First-principles data

gallium nitride, Mg_Ga–Mn_Ga complex, charge -1, spin 2, about Cs symmetry, nucleus: N with 1 Mn at 1.89 Å, 2 Ga at 1.92 Å and 1 Mg at 2.09 Å, 1.89 Å from the atom with the most spin | DD-PBE0 on HSE06 geometries | isotropic ¹⁴N hyperfine coupling a: -1.01 MHz | axial ¹⁴N hyperfine coupling b (A∥ = a + 2b): -1.92 MHz | quadrupole coupling eQVzz/h of ¹⁴N: -1.57 MHz | net spin on the atom (in its Voronoi cell): -0.052 electrons
α-Al2O3 [R-3c], Ru on Al's site, charge +2, spin 3/2, about C3 symmetry, nucleus: O with 1 Ru at 1.89 Å and 3 Al at 1.91 to 2.06 Å, 1.89 Å from the atom with the most spin, mean of 3 alike | DD-PBE0 on HSE06 geometries | isotropic ¹⁷O hyperfine coupling a: -5.83 MHz | axial ¹⁷O hyperfine coupling b (A∥ = a + 2b): 5.68 MHz | quadrupole coupling eQVzz/h of ¹⁷O: -3.81 MHz | net spin on the atom (in its Voronoi cell): 0.174 electrons
a-InGaO (In:Ga = 3:1), O atom (bonded to 3 In and 1 Ga; 3.68 Å from the defect) at an O vacancy (charge +2; the missing O was bonded to 3 In and 1 Ga; nearest metals In at 2.1 Å, Ga at 2.4 Å, In at 2.5 Å, In at 2.7 Å and Ga at 3.3 Å) | DFT (r2SCAN) (remark: such values missed their lab check; a learned potential made the glass) | quadrupole coupling C_Q of ¹⁷O: 2.14 MHz | field-gradient asymmetry η: 0.36
a Si vacancy near the interface of ZrO2/SiO2 on Si(001), 7.2 Å into the Si from interface 1, the upper (001) face of Si against SiO2, at a site bonded to 4 Si | DFT (r2SCAN) (remark: one site in one model; a nearby site is lower; a lower state of another sort isn't counted; the defect moves or rebonds away from this site; the same calculation in HSE06 missed its lab check) | transition level above valence band of Si (0/-1): 0.36 eV
MgZn7Se8 [F-43m], Ta on Zn's site, an ordered alloy, on the 4b site with 4 Se neighbours at a mean 2.47 Å | r²SCAN with HSE06 band edges (remark: such peaks were too low in GaN) | emission peak if radiative (electron capture at charge +2): 1.31 eV
a-In–Ga–Zn–O with cation ratio In:Ga:Zn = 1:3:6, O atom (bonded to 1 In and 3 Zn; 3.35 Å from the defect) at interstitial H (charge -1; as H on metal; nearest metals Zn at 1.7 Å, Zn at 1.8 Å, Zn at 1.9 Å, Zn at 2.4 Å and Ga at 3.1 Å) | HSE06 on r²SCAN geometries (remark: such values missed their lab check; a learned potential made the glass; usually not the lowest form at this charge; includes a lasting rearrangement of the glass) | quadrupole coupling C_Q of ¹⁷O: -2.60 MHz
H2O attack on the Si–Si bond of the silicon model cluster SiH3–SiH3 in aqueous solution, 1 extra explicit H2O, pure water, direct path, no adduct | r²SCAN-D4/SMD//B3LYP-D4 (remark: this method missed its lab check) | Gibbs energy barrier at 25 °C (largest rise from the reactants or any minimum reached first): 149.9 kJ/mol | log10 of the Eyring rate per bond in s⁻¹ (25 °C, in pure water): -13.5
ZnSe (F-43m) with P on 3.12% of the Se sites (6.9×10²⁰ cm⁻³), periodic array of neutral dopants, at the undoped r2SCAN lattice, no spin-orbit coupling | TASK on r²SCAN geometries (remark: not checked against measurements) | shift of the valence band edge on doping (aligned at the host's cores): 0.134 eV | spectral weight kept by the valence band edge: 89 % | share of the valence band edge on P: 9.1 % | shift of the conduction band edge on doping (aligned at the host's cores): 0.077 eV | spectral weight kept by the conduction band edge: 99 % | share of the conduction band edge on P: 1.4 %
zircon-type hafnium silicate, Si_Hf–H_i complex, q = +2, S = 1/2, approximately C1 symmetry | DD-PBE0 on HSE06 geometries | net spin on all the H atoms: 0.00 electrons | net spin on all the Hf atoms: -0.01 electrons | net spin on all the O atoms: 1.03 electrons | net spin on all the Si atoms: -0.01 electrons
hexagonal zinc sulphide [P63mc, no. 186], hexagonal wurtzite, tensile loading parallel to [2-1-10], cell otherwise free to deform | DFT (r2SCAN) | strain energy (at 1% tensile strain): 0.6 meV/atom | strain energy (at 2.5% tensile strain): 3.7 meV/atom | strain energy (at 5% tensile strain): 13.9 meV/atom | strain energy (at 7.5% tensile strain): 29.7 meV/atom | strain energy (at 10% tensile strain): 50.0 meV/atom | strain energy (at 12.5% tensile strain): 73.8 meV/atom
gallium arsenide, Se_As–V_Ga complex, most favourable atomic arrangement for each defect charge | hybrid DFT (HSE06) | lowest principal value of the elastic dipole (positive if it expands the crystal) (charge -2, Fermi level at the valence band top): -6.1 eV | middle principal value of the elastic dipole (positive if it expands the crystal) (charge -2, Fermi level at the valence band top): -6.1 eV | highest principal value of the elastic dipole (positive if it expands the crystal) (charge -2, Fermi level at the valence band top): -5.2 eV
substitutional In on an Hf site near the amorphous HfO2/amorphous InGa3Zn2O8 interface, at a depth of 0.4 Å in amorphous HfO2 from interface 1, 6-fold coordinated by O | hybrid DFT (HSE06) (remark: one site in one model; a metastable level; this method missed its lab check) | vertical level above valence band of amorphous InGa3Zn2O8 (charge 0 to -1): 2.70 eV | relaxation energy after the vertical transition (charge 0 to -1): 1.38 eV | mass-weighted displacement ΔQ between the charge states (0/-1): 3.9 amu^½ Å
a-InGaO (In:Ga = 2:1), O atom (bonded to 3 In; 3.39 Å from the defect) at an O vacancy holding one H (charge -1; as H on metal; the missing O was bonded to 1 In and 2 Ga; nearest metals In at 1.5 Å, Ga at 2.1 Å, Ga at 2.1 Å, In at 3.2 Å and Ga at 3.4 Å) | HSE06 on r²SCAN geometries (remark: such values missed their lab check; a learned potential made the glass; the structure isn't a minimum in HSE06; it may ionize in a larger cell; metals trap two of the electrons, and in HSE06 such forms are almost never as stable as charge +1) | quadrupole coupling C_Q of ¹⁷O: 5.65 MHz
α-cristobalite SiO2(101) with 4.9 single silanols per nm², surface O atom (bonded to Si, and to Sb of the adsorbate; 0.4 Å below the adsorbate-free surface's top heavy atom) beside the adsorbed product of the step O-SbCl2* + Se(SiMe3)2 → O-SbCl(Se(SiMe3))* + SiMe3Cl (earlier: SbCl3 binds at O-H and loses Cl as HCl), coverage 0.61 per nm² | r²SCAN on r²SCAN+rVV10 geometries (remark: the product may have lower forms; less sure, as electrons probably drifted into a level that the hole pulls down) | Bader charge of O (with the core hole, counting its charge): -0.86 e
amorphous In-Ga-Zn oxide (In:Ga:Zn = 2:3:1), O atom (bonded to 1 In and 2 Ga; 2.70 Å from the defect) at an O vacancy with one H 2.0 Å away (charge -1; as H on metal; the missing O was bonded to 1 In and 2 Ga; the metals nearest to the vacant site are In at 1.5 Å, Ga at 2.0 Å, Ga at 2.6 Å, Zn at 3.3 Å and Ga at 3.4 Å) | DFT (r2SCAN) (remark: such values missed their lab check; a learned potential made the glass; it may ionize in a larger cell; metals trap two of the electrons, and in HSE06 such forms are almost never as stable as charge +1; the sign means little, as η is near 1) | quadrupole coupling C_Q of ¹⁷O: 3.13 MHz | field-gradient asymmetry η: 0.94
a-SiO2 on monolayer MoS2, S atom (bonded to 1 F at 1.57 Å and 3 Mo at 2.33 to 2.34 Å; bonded to the added F; 1.8 Å into the monolayer MoS2 from the interface) at an S vacancy with added 2 F (charge +2; 1.2 Å into the monolayer MoS2 from the interface) in a stack | r²SCAN ΔSCF on HSE06+D3(BJ) geometries (remark: atoms' shifts narrowly missed their lab check; one small model of the interface; a final state kept from drawing electrons into an empty level) | core-level S 2p binding-energy shift (relative to the same atom without the defect): 3.77 eV
splitting of surface-bound CH2CH into surface-bound CH2 and CH on the Si-terminated (210) face of HfSi (b shortest, a longest) | rev-vdW-DF2 | C-C distance in the transition state (breaking bond): 2.29 Å | magnitude of the transition state's imaginary frequency (rigid slab): 449 cm-1 | net Bader charge on the adsorbate in the transition state: -1.92 e | zero-point correction to the forward barrier: -0.10 eV
stack of α-In2Se3-type Ga2Se3 (fourfold side down), α-In2Se3-type Ga2Se3 (fourfold side up) and α-In2Se3-type Ga2Se3 (fourfold side down) (bottom to top) in AbBcA BaCcB CaAbC stacking, sites labeled bottom to top, uppercase for anions and lowercase for cations | optB86b-vdW (remark: not checked against measurements; sensitive to the choice of valence shells) | interlayer binding energy (per interface): 19.71 meV/Å²
the reaction ZrCp2Cl2* + AlCl2* → ZrCp2Cl* + AlCl3* on Al-terminated D023-ZrAl3(110) | RPBE//rev-vdW-DF2 (remark: this method puts whole depositions too far uphill) | reaction energy (each species adsorbed separately): -0.22 eV
hydroxylated hexagonal La2O3(0001) with a surface OH concentration of 10.0 × 10¹⁴ cm⁻², reaction O-H* + InMe3 → O-InMe2* + CH4 (first ligand exchange), surface supercell of 1.20 nm² | ωB97M-V//r²SCAN+rVV10 (remark: r2SCAN+rVV10 missed its lab check on barriers; other bonds change too) | reverse barrier (from the adsorbed products): 1.34 eV
NH2NH(ads) on CO-precovered Mo(110) with a CO areal density of 12.5 × 10^14 cm⁻², A = 1.12 nm² | rev-vdW-DF2 | shortest bond from adsorbate N to surface Mo: 2.12 Å | N-H bond length within the adsorbate: 1.03 Å | N-N bond length within the adsorbate: 1.44 Å
tetragonal tantalum phosphide [I41md, no. 109], substrate-free layer, 0.57 nm thick, parallel to the (001) plane, asymmetric slab of 4 atomic layers, ordered H adlayer (9 atoms/nm²) on the Ta-terminated top surface | PBEsol on rescaled r²SCAN geometries (remark: this method missed its lab check on elements' work functions; the relaxation wasn't fully converged) | work function (mean of the top and bottom faces): 5.26 eV
am-Ga2O3, Ga atom (bonded to 5 O; 2.83 Å from the defect) at interstitial H (charge -1; as H on metal; nearest metals Ga at 1.6 Å, Ga at 1.8 Å, Ga at 2.8 Å, Ga at 2.8 Å and Ga at 3.0 Å) | HSE06 on r²SCAN geometries (remark: such values missed their lab check; a learned potential made the glass; usually not the lowest form at this charge; includes a lasting rearrangement of the glass) | quadrupole coupling C_Q of ⁷¹Ga: -14.3 MHz
aluminum nitride, Sc_Al–Zr_Al complex, q = -1, S = 1, approx. Cs point group | DD-PBE0 on HSE06 geometries | net spin on all the Al atoms: 0.29 electrons | net spin on all the N atoms: 0.42 electrons | net spin on all the Sc atoms: 0.45 electrons | net spin on all the Zr atoms: 0.84 electrons